Computed values

We ran revPBE on nickel oxide (NiO) [R-3m] (remark: doubtful: the k-points may have missed a band edge, or a crossing of bands) and found that its conduction-band effective mass is 1.01 m₀.

We ran PBE on GeHf2O6 [C222] (under biaxial strain of -2% in the (100) plane) and found that its conduction-band effective mass is 0.65 m₀.

We ran PBEsol on magnesium cadmium zinc oxide (Mg2CdZnO4) [Pm] and found that its conduction-band effective mass is 0.22 m₀.

We ran revPBE on lead hafnium zirconium oxide (Pb2HfZrO6) [P4/mmm] (remark: doubtful) and found that its conduction-band effective mass is 0.27 m₀.

When BePbF4 [Pnma] (at 2 GPa) is calculated with rev-vdW-DF2, the conduction-band effective mass is 0.77 m₀.

When a 2D slab of BiSbSeTe2 is calculated with RPBE+D3, the conduction-band effective mass is 0.10 m₀.

We ran RPBE on a sheet of GeTe (+1.5% biaxial strain in its plane) and found that its conduction-band effective mass is 0.09 m₀.

We ran revPBE on gallium indium aluminum nitride (GaInAl2N4) [P4/mmm] and found that its conduction-band effective mass is 0.27 m₀.

We ran PBEsol on a 2D slab of SnPtS2Se2 (in-plane uniaxial ε = +2%, ⊥ shortest lattice translation, other dimensions kept constant) and found that its conduction-band effective mass is 0.46 m₀.

We ran revPBE on indium gallium oxide (InGaO3) [R-3] and found that its conduction-band effective mass is 0.17 m₀.

When magnesium zinc oxide (Mg6ZnO7) [R-3m] is calculated with PBE, the conduction-band effective mass is 0.42 m₀.

We ran PBE on cesium potassium fluoride (CsKF2) [P4/mmm] and found that its conduction-band effective mass is 0.50 m₀.